DFT results

We ran r2SCAN+rVV10 on Ge3Mo2O12 [P21/c] and found that its bulk elastic modulus is 107 GPa. When BiPt2Y3Pr2 [I-42m, No. 121] is calculated with r2SCAN, the bulk elastic modulus is 60 GPa. We ran r2SCAN on Sn6InBiTe8 [P4/mmm, No. 123] and found that its bulk elastic modulus is 42 GPa. We ran r2SCAN on RhAlLa2O6 [Pmc2_1, No. 26] and found that its bulk elastic modulus is 191 GPa. We ran r2SCAN on V2MgN3 [Cm, No. 8] and found that its bulk elastic modulus is 233 GPa. We ran r2SCAN on CuMg2AlS4 [Pmn21] and found that its bulk elastic modulus is 70 GPa. We ran r2SCAN+D4 on stibnite-type BiSbSe3 and found that its bulk elastic modulus is 27 GPa. We ran r2SCAN+rVV10 on SnTi3O8 [P2, No. 3] and found that its bulk elastic modulus is 222 GPa.